First-principles data

Task: estimate the rigid-ion Morse (force field) result for ZrGeO₄ [I4₁/a, no. 88] (under 15 GPa).
Answer: lowest optical phonon at the zone centre (negative if imaginary) 174.1 cm⁻¹

Q: What does PBEsol give for Rb2HgBr3Cl [Cm]?
A: The lowest optical phonon at the zone centre (negative if imaginary) is 13.81 cm⁻¹, the mean electronic relative permittivity is 3.522 and the long-wavelength refractive index (mean over directions) is 1.877.